Calculations on MoF6 in Pnma with r2SCAN+rVV10, harmonic yield an ω_min over q-points that double the primitive cell (vdW-corrected r2SCAN, ω < 0 for imaginary modes) of 25.4 1/cm, a r2SCAN wavenumber of the highest optical mode at Γ excluding the non-analytical term of 779 1/cm, a lowest Γ-point optical phonon frequency (r2SCAN, negative if imaginary) of 40 1/cm, an average phonon frequency (r2SCAN) of 322 1/cm, a ZPVE (r²SCAN) of 59.9 meV/atom and a ratio of the upper to the lower edge of the first phononic band gap (r2SCAN with van der Waals correction, 1 if gapless) of 1.26.